First-principles data

Li2O in Fm-3m, -1% axial strain in the [001] direction / DFT-PBEsol / lowest optical phonon at the zone centre (negative if imaginary) 456.6 cm⁻¹ / mean lattice thermal conductivity at 300 K 22.01 W/(m K) / lattice thermal conductivity across the c axis at 300 K 22.25 W/(m K) / lattice thermal conductivity along the c axis at 300 K 21.52 W/(m K) / mean lattice thermal conductivity at 300 K with a single isotope of each element 22.79 W/(m K)